{"compound": "LaAsO₃(001) surface", "space_group": "P2₁/m, monoclinic", "system": "terminated by O over As", "method": "DFT (r2SCAN)", "specific surface energy [J/m²]": 0.6}
{"compound": "Sc₃CuS(130) surface", "space_group": "Cmcm, orthorhombic", "system": "terminated by ScCu over 2 Sc", "method": "DFT (r2SCAN)", "specific surface energy [J/m²]": 1.1}
{"compound": "Mg2NF", "space_group": "I41/amd", "system": "(101) surface, ending in F over Mg", "method": "DFT (r2SCAN)", "specific surface energy [J/m²]": 1.1}
{"compound": "ScB₂C₂(100) surface", "space_group": "Pbam, orthorhombic", "system": "terminated by C over C, ScB and B", "method": "DFT (r2SCAN)", "specific surface energy [J/m²]": 2.8}
{"compound": "Cd₂GeAs₄(001) surface", "space_group": "Pnma, orthorhombic", "system": "terminated by 2 As over 2 Cd", "method": "DFT (r2SCAN)", "specific surface energy [J/m²]": 0.3}
{"compound": "Ho₅Sb₃(0001) surface", "space_group": "P6₃/mcm, hexagonal", "system": "terminated by half a plane of Ho over Ho₃Sb₃", "method": "r²SCAN+rVV10", "specific surface energy [J/m²]": 1.2}
{"compound": "LaPdSiN(100) surface", "space_group": "P4/nmm, tetragonal", "system": "terminated by LaPdSiN over LaPdSiN", "method": "DFT (r2SCAN)", "specific surface energy [J/m²]": 1.3}
{"compound": "AsTeSe(112̄) surface", "space_group": "C2/m, monoclinic", "system": "terminated by AsTeSe over AsTeSe", "method": "r²SCAN+rVV10", "specific surface energy [J/m²]": 0.3}
{"compound": "Ag₂CdGeS₄(110) surface", "space_group": "Pna2₁, orthorhombic", "system": "terminated by S over Ag₃GeS", "method": "DFT (r2SCAN)", "specific surface energy [J/m²]": 0.4}
{"compound": "Pd₂TiIn(100) surface", "space_group": "Fm3̄m, cubic", "system": "terminated by half a plane of Pd over TiIn", "method": "DFT (r2SCAN)", "specific surface energy [J/m²]": 1.8}
{"compound": "alpha-SnF₂(101̄) surface", "space_group": "C2/c, monoclinic", "system": "terminated by F over F", "method": "DFT (r2SCAN)", "specific surface energy [J/m²]": 0.2}
{"compound": "β-AgCuPO₄(001) surface", "system": "terminated by Ag over O", "method": "DFT (r2SCAN)", "specific surface energy [J/m²]": 0.6}
{"compound": "CoAl₆(110) surface", "space_group": "Cmcm, orthorhombic", "system": "terminated by Al over 2 Al", "method": "DFT (r2SCAN)", "specific surface energy [J/m²]": 1.1}
{"compound": "Al₅C₃N(101̄0) surface", "space_group": "P6₃mc, hexagonal", "system": "terminated by Al₃CN over Al₄C₄", "method": "DFT (r2SCAN)", "specific surface energy [J/m²]": 1.6}
{"compound": "La₂RhAu(100) surface", "space_group": "Amm2, orthorhombic", "system": "terminated by half a plane of LaRh over LaAu", "method": "DFT (r2SCAN)", "specific surface energy [J/m²]": 1.0}
{"compound": "FeTi2O5", "space_group": "Cmcm", "system": "(023) surface, ending in O over O, O and O", "method": "r²SCAN+U", "specific surface energy [J/m²]": 0.8}
{"compound": "Zr₂₁S₈(100) surface", "space_group": "I4/m, tetragonal", "system": "terminated by Zr over S", "method": "DFT (r2SCAN)", "specific surface energy [J/m²]": 1.7}
{"compound": "La3B2N4", "space_group": "Immm", "system": "(011) surface, ending in half a plane of La over N", "method": "DFT (r2SCAN)", "specific surface energy [J/m²]": 1.3}
{"compound": "zircon-type HfSiO₄(100) surface", "system": "terminated by O over HfSiO₂", "method": "DFT (r2SCAN)", "specific surface energy [J/m²]": 1.2}
{"compound": "Nb5Si3", "space_group": "P63/mcm", "system": "(10-11) surface, ending in half a plane of Nb over Si", "method": "DFT (r2SCAN)", "specific surface energy [J/m²]": 2.4}
{"compound": "KGaCr2O8", "space_group": "C2/m", "system": "(11-2) surface, ending in O over O and 2 O", "method": "DFT (r2SCAN)", "specific surface energy [J/m²]": 0.3}
{"compound": "AlCrF6", "space_group": "R-3", "system": "(0001) surface, ending in half a plane of Cr over 3 F", "method": "r²SCAN+U", "specific surface energy [J/m²]": 1.3}
{"compound": "Ni3PtSi4", "space_group": "P21/m", "system": "(001) surface, ending in Si over Ni", "method": "DFT (r2SCAN)", "specific surface energy [J/m²]": 1.7}
{"compound": "cubic La2O3", "space_group": "Ia-3", "system": "(111) surface, ending in 3 O over 3 O and 3 O", "method": "DFT (r2SCAN)", "specific surface energy [J/m²]": 0.8}
{"compound": "SrNi₂B₂(110) surface", "space_group": "Cmcm, orthorhombic", "system": "terminated by 2 B over SrNi₂", "method": "DFT (r2SCAN)", "specific surface energy [J/m²]": 1.7}
{"compound": "BaAgSeF(101) surface", "space_group": "P4/nmm, tetragonal", "system": "terminated by Se over AgF", "method": "DFT (r2SCAN)", "specific surface energy [J/m²]": 0.6}
{"compound": "Sc₂Se₃(010) surface", "space_group": "C2/m, monoclinic", "system": "terminated by ScSe₂ over Sc₂Se₂", "method": "DFT (r2SCAN)", "specific surface energy [J/m²]": 0.5}
{"compound": "Ag₃FeV₂O₈(100) surface", "space_group": "C2/c, monoclinic", "system": "terminated by AgO (out of AgVO₂) over VO (out of AgVO₂) and O", "method": "r²SCAN+U", "specific surface energy [J/m²]": 0.8}
{"compound": "CuSe", "space_group": "Cmcm", "system": "(001) surface, ending in Se over Cu", "method": "DFT (r2SCAN)", "specific surface energy [J/m²]": 0.3}
{"compound": "beta′-CuZn(111) surface", "system": "terminated by half a plane of Cu over Zn", "method": "DFT (r2SCAN)", "specific surface energy [J/m²]": 1.5}
{"compound": "TbMnSi(102) surface", "space_group": "P4/nmm, tetragonal", "system": "terminated by Si over Tb and Mn", "method": "DFT (r2SCAN)", "specific surface energy [J/m²]": 1.7}
{"compound": "CuAu-type CuInSe₂(001) surface", "system": "terminated by half a plane of Cu over Se", "method": "r²SCAN+rVV10", "specific surface energy [J/m²]": 0.4}